Computed values

formula, functional, remark, segregation energy from its most stable site in bulk Rh (negative if bound) [eV]
silicon grain-boundary diffusion along the CSL Σ5 (210)[001] symmetric tilt boundary in face-centred cubic rhodium, DFT-PBEsol, the same calculation in r2SCAN missed its lab check, -0.95